| compound | symmetry | case | method | remark | result | experiment |
|---|---|---|---|---|---|---|
| tetragonal FeK2GeTe4 | No. 121 | -0.5% uniaxial deformation along [001] | mTASK | - | net magnetic moment μ 0.50 Bohr magnetons per atom | - |
| cubic PbBaO3 | No. 221 | - | r2SCAN | - | theoretical density 8.243 g cm⁻³; ⟨dNN⟩ 2.324 Å; lattice constant a 4.292 Å; mean bond length between the Pb site and its 6 nearest neighbours 2.146 Å | density 8.3 g/cm³ (perovskite), a = 4.273 Å (cubic perovskite) |
| monoclinic Sr6Te3S2Se | No. 5 | - | r2SCAN+D3(BJ)-ATM | doubtful | average electron effective mass 0.39 m0 | - |
| tetragonal Tl2CuPSe2 | No. 119 | - | PBEsol | - | E_f -0.06 eV per atom | - |